Computed values

| Compound | Symmetry | Case | Method | Remark | Result |
|---|---|---|---|---|---|
| SrGa2TiN4 | P3121 | - | r2SCAN | - | net magnetization 0.00 Bohr magnetons per atom |
| SrHfF6 | Cmme | no spin | r2SCAN | - | E_f -4.21 eV atom⁻¹ |
| Rb2KCu3P2 | R-3m | - | r²SCAN+rVV10 | - | K0 29 GPa |
| CaAl3 | P63/mmc | - | r2SCAN | - | E_f -0.26 eV atom⁻¹ |
| Cu2Ta4O11 | C2 | (201) surface | r²SCAN+U | - | surface formation energy 1.16 J m⁻² |
| Mg5Al6O14 | P-1 | - | HSE06 | - | computed E_gap 6.73 eV |
| Ti3O2N2 | Cmmm | - | r²SCAN, from the optical spectrum | - | free-carrier plasma energy 4.46 eV |
| La3GaO6 | Cmc21 | temperature: 300 | r2SCAN | - | c-axis phonon thermal conductivity κph at T = 300 K (Boltzmann transport equation, r²SCAN meta-GGA) 3.99 W/m-K |
| BaGeN2 | Cmce | - | r2SCAN | - | E_f -0.69 eV atom⁻¹ |
| CuTaO3 | R-3c | temperature: 300 | HSE06 | - | lattice contribution to the thermal conductivity at 300 K, maximum over all directions (Boltzmann transport, HSE06) 6.19 W/m-K; mean lattice contribution to the thermal conductivity at 300 K with all elements monoisotopic (Boltzmann equation, HSE06) 5.50 W/m-K; four-phonon scattering fraction for heat-carrying phonons at 300 K (BTE, HSE06) 18.6 %; MFP below which phonons contribute 50% of κ_lat at 300 K (HSE06, BTE) 10.3 nm; 300 K lattice thermal conductivity (LTC) along a from the Peierls–Boltzmann equation using HSE06 5.13 W/m-K; lattice thermal conductivity κb at 300 K from HSE06 BTE calculations 5.13 W/m-K |
| HfGe2N4 | P-3m1 | - | r2SCAN | - | net magnetization 0.00 Bohr magnetons per atom |
| Cu2ZrTe2Se | C2/m | - | r2SCAN | - | shear modulus μ 24 GPa; Young's modulus 60 GPa |
| YCF | C2/m | - | r2SCAN | - | E_f -2.21 eV atom⁻¹ |
| MnV2O6 (manganese metavanadate) | C2/m | - | r²SCAN+U | the magnetic order is undecided | maximum on-site magnetic moment 4.10 Bohr magnetons; magnetization 0.50 T; energy of the lowest non-ferromagnetic order relative to the ferromagnetic state 0.0 meV per magnetic atom |
| Lu2TeS2 | Immm | temperature: 300 | r²SCAN+rVV10 | - | c-axis phonon thermal conductivity κph at T = 300 K (Boltzmann transport equation, r²SCAN meta-GGA) 3.28 W/m-K |
| Tc3GaAl2Si3 | Pmmn | - | HSEsol | - | E_f -0.79 eV atom⁻¹ |